First-principles data

With DFT-HSE06, we obtain for Fe substituting for Mo (Fe_Mo) in 2H-MoSe₂ (space group P6₃/mmc) (remark: a charge may not be stable; unreliable, as a larger cell changes the relaxation energy greatly; this method missed its lab check on levels) a dFC (hole capture, initial charge state -1) of 0.09 eV and an average phonon energy ⟨ħω⟩ for hole trapping at a defect of charge -1 of 18 meV.

Calculations on the Sr–vacancy complex (Sr_Hf–Vac_O) in m-HfO₂ (O site with 3 Hf ligands, mean bond length 2.08 Å, net spin moment 1 μB when the charge is +1 and 0 μB when it is 0) with DFT-r2SCAN (remark: one charge is never the lowest (negative U); one charge would lose its carrier to a band; from an extrapolated curve; such values missed their lab check) yield a relaxation energy in charge state +1, from the equilibrium geometry of charge state 0 of 0.74 eV and an electron–phonon coupling strength (Huang–Rhys factor) in charge state +1, from the geometry of charge state 0 of 27.

With DD-r2SCAN, we obtain for F substituting for O (F_O) in C-type Y₂O₃ (spin state with total moment 1 μB for defect charge 0 and 0 μB for defect charge -1, metastable form of the defect at charge 0) (remark: it has rearranged away from the named sites; such values missed their lab check) a relaxation energy in charge state 0, from the equilibrium geometry of charge state -1 of 0.86 eV, an electron–phonon coupling strength (Huang–Rhys factor) in charge state 0, from the geometry of charge state -1 of 20, an effective vibrational quantum ħΩ at charge 0 along the generalized coordinate Q between charge states 0 and -1 of 35 meV, a relaxation energy in charge state -1, from the equilibrium geometry of charge state 0 of 0.83 eV, an electron–phonon coupling strength (Huang–Rhys factor) in charge state -1, from the geometry of charge state 0 of 19 and an effective vibrational quantum ħΩ at charge -1 along the generalized coordinate Q between charge states 0 and -1 of 35 meV.

With DD-r2SCAN, we obtain for Mn substituting for Si (Mn_Si) in 3C-SiC (space group F4̄3m) (spin magnetic moments of 2 and 3 μB in charge states +1 and 0, respectively) (remark: such values missed their lab check) a relaxation energy in charge state +1, from the equilibrium geometry of charge state 0 of 0.35 eV, an electron–phonon coupling strength (Huang–Rhys factor) in charge state +1, from the geometry of charge state 0 of 5.2, an effective vibrational quantum ħΩ at charge +1 along the generalized coordinate Q between charge states +1 and 0 of 58 meV, a relaxation energy in charge state 0, from the equilibrium geometry of charge state +1 of 0.38 eV, an electron–phonon coupling strength (Huang–Rhys factor) in charge state 0, from the geometry of charge state +1 of 5.4 and an effective vibrational quantum ħΩ at charge 0 along the generalized coordinate Q between charge states +1 and 0 of 63 meV.